Calculated properties

α-Al2O3 (space group R-3c), N substituting for O (NO), 1E20 defects/cm3 of charge +5, N shifted off its lattice site (interstitial-like, adjacent vacancy), no phonon scattering by carriers, direction-averaged by PBEsol (partly with r2SCAN force constants) + T-matrix and Boltzmann transport (remark: the same calculation in r2SCAN missed its lab check on dopants that give free carriers; the defect's scattering is probably a little low) → κL reduction at 300 K 36 %, additional thermal resistivity at 300 K 15 m K/kW